Computed values

S diffusion along the coincidence interface of Mo(001) with TiN(001), matched at 8:9 surface cells, rotated by 45°, TiN strained by -0.7% and -0.7% / DFT (PBEsol) (remark: the same calculation in r2SCAN missed its lab check; an idealized interface) / energy of the substitutional S above the most stable state of S there 0.00 eV / energy of the pair of substitutional S and a vacancy on Mo sites above the most stable state of S there 0.24 eV / energy of the S interstitial or interstitialcy above the most stable state of S there 0.39 eV